Simulation summary

Formula & Symmetry & Case & Functional & Remark & Result \\
\hline
surface reaction SiH₃N(CH₃)₂* → N(CH₃)₂* + SiH₃* over Si-terminated C54-phase TiSi₂(111) pre-covered by 4.4 adsorbed CH₃CH(CH₃)O per square nanometre & - & 1.36 nm² cell & harmonic transition-state theory on rev-vdW-DF2 & this method missed its lab check on clean surfaces' barriers; the layer has a lower arrangement that the search missed; the surface itself rearranges; counts from the reactant's rearranged layer; the top may be too high, as its layer is in a higher form than the reactant's; the search may have missed a lower arrangement of the layer; may be too fast, as any rise to the separated fragments isn't counted & log10 of the reaction probability per collision from the gas (300 °C, if the layer doesn't block it) -30.5 \\
amorphous In-Ga-Zn oxide (In:Ga:Zn = 1:1:2) & - & O atom (neighbours Ga at 1.81 Å (which has 4 O), Ga at 1.99 Å (4 O), In at 2.13 Å (4 O); 2.36 Å from the defect) at an O vacancy with one H 2.2 Å away (charge -1; as H on metal; the missing O was bonded to 2 Ga and 1 Zn; the metals nearest to the vacant site are Ga at 1.6 Å, Zn at 1.7 Å, Ga at 2.7 Å, Zn at 3.1 Å and Zn at 3.2 Å) & LAK on r²SCAN geometries & such values missed their lab check; a learned potential made the glass; metals trap two of the electrons, and in HSE06 such forms are almost never as stable as charge +1; includes a lasting rearrangement of the glass & quadrupole coupling C_Q of ¹⁷O 4.34 MHz; field-gradient asymmetry η 0.39 \\
gaseous MnCp(CO)(NCMe) & - & name: (acetonitrile)(carbonyl)(cyclopentadienyl)manganese & PBE0-D3(BJ)//ωB97X-D3(BJ) & not checked against measurements; a ground state's spin is unsure; the ion may have a lower form & adiabatic electron affinity (the anion is rearranged) 1.13 eV \\
pentatungsten trisilicide & I4/mcm, No. 140 & W5Si3-type structure, in shear on (010) along [001], other stresses relaxed & r²SCAN & - & stiffness of the softest long-wavelength acoustic wave (at 21% shear strain) 7.0 GPa \\
4H-silicon carbide & - & V(Si)–S(C) complex, 4H polytype, charge -1, spin 1/2, on the hexagonal site of C and the quasi-cubic site of Si, about C1 symmetry, nucleus: Si with 4 C at 1.85 to 1.89 Å, 1.85 Å from the atom with the most spin & PBEsol on HSE06 geometries & the isotropic part lacks core polarization & isotropic ²⁹Si hyperfine coupling a 21.4 MHz; axial ²⁹Si hyperfine coupling b (A∥ = a + 2b) 0.91 MHz \\
the reaction MoOCl4* → MoOCl3* + Cl* on Si-terminated Mo3Si(110) precovered with 5.2 I per nm² & - & 1.35 nm² cell & RPBE//rev-vdW-DF2 & only an estimate, as no saddle converged; it binds differently on the clean surface & energy of the transition state less that on the clean surface, both relative to the gas 1.50 eV \\
Al(C₂H₅)₃Cl + RuCl₃ → Al(C₂H₅)₂Cl + Ru(C₂H₅)Cl₃ reaction with all species adsorbed on Al/Ru-terminated RuAl(110) & - & - & r²SCAN+rVV10//rev-vdW-DF2 & the same calculation in rev-vdW-DF2 missed its lab check; a bond is so stretched that an adsorbate may be little more than its pieces; the barrier may be far too high, as the path may not begin at the reactant's lowest pose; no saddle, as the path falls straight to the products; the slab's lower magnetic state isn't used & energy of the proposed path's top above the separately adsorbed reactants 0.33 eV \\
N2 adsorbed on bare GaAs(110) & - & coverage 0.74 per nm², intact & ωB97M-V//r²SCAN+rVV10 & the same calculation in r2SCAN+rVV10 missed its lab check & adsorption energy (negative if bound) -0.20 eV \\
monoclinic HfO2 & P21/c & Ca on Hf's site next to a vacancy of O, on the O site with 3 Hf neighbours at a mean 2.08 Å, net spin 0 μB at charge +2 and 1 μB at charge +1, in a metastable form at charge +1 & DD-r²SCAN & one charge is never the lowest (negative U); such values missed their lab check & relaxation energy (charge +2, from the geometry of charge +1) 1.23 eV; Huang Rhys factor (charge +2, from the geometry of charge +1) 40; effective phonon energy (charge +2, along the +2/+1 configuration coordinate) 26 meV; relaxation energy (charge +1, from the geometry of charge +2) 1.18 eV; Huang Rhys factor (charge +1, from the geometry of charge +2) 38; effective phonon energy (charge +1, along the +2/+1 configuration coordinate) 26 meV \\
GaAs(110) surface without adsorbates & - & reaction AsH3(g) → AsH2* + H* (dissociative adsorption; AsH2 goes to the In atom and H to the As atom) at two bonded surface atoms (bare In and bare As), 1.35 nm² cell & transition-state theory on RPBE//r²SCAN+rVV10 & r2SCAN+rVV10 missed its lab check on barriers & log10 of the rate of crossing the barrier in s⁻¹ (from the gas at 1 Torr, per free site, 400 °C) -6.4; log10 of the rate of crossing the barrier in s⁻¹ (from the gas at 1 Torr, per free site, 550 °C) -4.7; log10 of the rate of crossing the barrier in s⁻¹ (from the gas at 1 Torr, per free site, 700 °C) -3.5 \\
hydroxylated α-cristobalite SiO₂(101) (single silanols, 4.9 OH/nm²) & - & band of the N-C stretch of CH2 bonded to C and N (mixed with the C-C stretch of CH3 bonded to C; the lower in wavenumber of 2 such; one mode per cell) at the reacting site after the step O-H* + Hf(NEtMe)4 → O-Hf(NEtMe)3* + HNEtMe, 1.6 nm² cell & r²SCAN+rVV10 & the product may have lower forms & mean length of the stretching bonds 1.479 Å; Cartesian force constant between the bond's two atoms (along the bond) 16.2 eV/Å²; share of the named motion in the band 41 % \\
a-InGaZnO₄ (6.9 OH/nm²) & - & C atom (in C6H18N3Ta; bonded to 3 H and N; one of 6 alike) of the adsorbed product of the step O-H* + O-Ta(NMe2)4* → (O)2Ta(NMe2)3* + HNMe2 (earlier: Ta(NMe2)5 binds at O-H and loses NMe2 as HNMe2), coverage 0.86 per nm² & r²SCAN ΔSCF on r²SCAN+rVV10 geometries & its lab check passed, but had no case like this; one small patch, and a learned potential made the glass; the surface is metastable, as it has a lower form; the product may have lower forms & core-level C 1s binding energy (from the vacuum level of the adsorbate-free surface, calibrated to one measured line) 291.03 eV \\
the reaction Mo(C6H6)(CO)3* + O* → Mo(cyclo[CCHCHCHCHCH])(CO)3* + OH* on Mo(110) & - & - & harmonic transition-state theory on RPBE//rev-vdW-DF2 & an adsorbate's ring lies on the surface, and has nearly left its metal & log10 of the backward rate constant in s⁻¹ (300 °C, per site at unit coverages) 0.2 \\
zinc-blende gallium antimonide & - & Co(Ga) defect, charge -1, 3 unpaired electrons, no free-carrier scattering, 1e20 defects/cm³ & r²SCAN + T-matrix and Boltzmann transport & this method missed its lab check on dopants that give free carriers; leaves out scattering by the defect's spin or reorientation & mean phonon-defect scattering rate from the mass change alone (0.5 THz) 0.00046 ns⁻¹; mean phonon-defect scattering rate from the mass change alone (1 THz) 0.011 ns⁻¹; mean phonon-defect scattering rate from the mass change alone (1.5 THz) 0.17 ns⁻¹; mean phonon-defect scattering rate from the mass change alone (2 THz) 0.60 ns⁻¹; mean phonon-defect scattering rate from the mass change alone (3 THz) 0.068 ns⁻¹ \\
Ge(100)-(2×1), with one Br on each dimer atom & - & etch step (*Ge)2GeBr2 + Br(g) → (*Ge)GeBr3 + *Ge• (Br• breaking the Ge-Ge back bond; once the site has reacted with 1 Br2), 1.28 nm² cell & r²SCAN+rVV10 & includes the strain of a crowded layer; one ligand starts as a bridge to another atom; other bonds change too; without the halogen atom's spin-orbit coupling & zero-point correction to the reaction energy (from the separated reactants to the product) 0.01 eV \\
TaTiN₂ & I4₁/amd, No. 141 & Sb(Ta) defect, an ordered alloy & PBEsol on r²SCAN geometries & not checked against measurements & solution energy (against bulk Sb and bulk Ta) 6.32 eV \\